Calculated properties

At the DFT (PBEsol) level, Pt$_{4}$Sc$_{5}$Sn (P4/mmm, No. 123) ([100] axis strained uniaxially by +0.8%) (remark: doubtful: the k-mesh, or the interpolation on it, may be too coarse) shows a ΔE vs. the undeformed cell of 0.025 meV atom⁻¹ and an axial stress under uniaxial loading (tensile positive) of 0.000 GPa.
According to PET-OMat-S (machine-learned potential), Al$_{4}$CuIrNi$_{4}$ (Cm, No. 8) ((100)-plane biaxial strain: -3%) has a ΔE vs. the undeformed cell of 21.52 meV atom⁻¹ and a ⟨σ$_{∥}$⟩ (tension positive) of -9.880 GPa.
At the GFN1-xTB (tight binding) level, δ′-NTi$_{2}$ ((110)-plane biaxial strain: +0.75%) shows a ΔE vs. the undeformed cell of 1.326 meV atom⁻¹ and a ⟨σ$_{∥}$⟩ (tension positive) of 1.964 GPa.
At the PET-MAD-S 1.6+D3(BJ) (machine-learned potential) level, Li3PSe4 (Pmn21) (-0.8% biaxial strain in the (010) plane) shows a ΔE vs. the undeformed cell of 0.383 meV atom⁻¹ and a ⟨σ$_{∥}$⟩ (tension positive) of -0.342 GPa.
At the r2SCAN meta-GGA level, Ba$_{3}$Sn$_{5}$ (Cmcm, No. 63) ((001)-plane biaxial strain: +2%) shows a ΔE vs. the undeformed cell of 5.085 meV atom⁻¹ and a ⟨σ$_{∥}$⟩ (tension positive) of 1.217 GPa.
At the rigid-ion Morse (force field) level, Ba$_{3}$O$_{9}$Ti$_{2}$Zr (Pmm2, No. 25) ((010)-plane biaxial strain: +3%) (remark: doubtful) shows a ΔE vs. the undeformed cell of 20.16 meV atom⁻¹ and a ⟨σ$_{∥}$⟩ (tension positive) of 7.295 GPa.
According to r2SCAN meta-GGA, a sheet of Sn2GeSe6 (-1% biaxial strain in its plane) has a ΔE vs. the undeformed cell of 2.496 meV atom⁻¹ and a mean normal membrane stress (tension positive) of -0.953 N/m.
According to HSE06+D3, 1T-HfSe2 (P-3m1) (+4.5% uniaxial strain along [1-100], other dimensions held) (remark: doubtful: two programs disagree under rev-vdW-DF2) has a ΔE vs. the undeformed cell of 17.81 meV atom⁻¹.